Computed values

compound & space group & method & remark & computed VBM–CBM gap [eV] & observed \\
\hline
monoclinic Na2PbO3 & C2/c & hybrid DFT (HSE06) & - & 1.90 & - \\
orthorhombic AlOF & Pnma & hybrid DFT (HSE06) & - & 7.53 & - \\
monoclinic Mg2InSbN4 & Pc & G0W0 with spin-orbit coupling & - & 2.62 & - \\
monoclinic Dy2MgTiO6 & P21/c & r2SCAN+rVV10 & 4f levels left out & 3.79 & - \\
monoclinic RaTi2O5 & C2 & DFT (r2SCAN) & - & 2.64 & - \\
Ba2ZnSb2 & Ibam & hybrid DFT (HSE06) & - & 0.80 & - \\
orthorhombic Y2HfO5 & Cmcm & HSE06+D3 & - & 5.87 & - \\
orthorhombic SrYScTe4 & Pnma & hybrid DFT (HSE06) & - & 1.29 & - \\
monoclinic La2SnO5 & C2/c & hybrid DFT (HSE06) & - & 4.45 & - \\
monoclinic Cs4Sn2Te7 & C2/c & hybrid DFT (HSE06) & - & 1.94 & - \\
cubic Zr3SnO8 & P-43m & an optimally tuned hybrid with spin-orbit coupling & - & 6.19 & - \\
monoclinic YAl7N8 & Cm & hybrid DFT (HSE06) & - & 4.56 & - \\
half-Heusler YPdSb & F-43m & hybrid DFT (HSE06) & - & 0.44 & - \\
Sr6CdZr(BO3)6 & R-3 & hybrid DFT (HSE06) & - & 5.80 & - \\
orthorhombic Rb2SnAs2 & Ibam & evGW0 & - & 2.07 & - \\
stetindite (CeSiO4) & - & r2SCAN0 & - & 4.42 & - \\
tetragonal Ca3YPt4 & I4/mmm & DFT (r2SCAN) & - & 0.00 & - \\
monoclinic Sr2PdAl2 & C2/c & DFT (r2SCAN) & - & 0.00 & - \\
CuAu-ordered InGaSb2 & P-4m2 & HSEsol & - & 0.44 & Ga0.5In0.5Sb (alloy, F-43m): band gap = 0.34 eV \\
orthorhombic CaCuAl4 & Cmcm & r2SCAN+rVV10 & - & 0.00 & - \\
tetragonal MnPt5P & P4/mmm & DFT (r2SCAN) & - & 0.00 & - \\
orthorhombic CaSc2O4 & Pnma & DD-RSH-CAM & - & 6.65 & - \\
orthorhombic Hg3Br2 & Fdd2 & hybrid DFT (HSE06) & - & 1.94 & - \\
orthorhombic K2Cd2Si2O7 & C2221 & PBE0 & - & 5.04 & - \\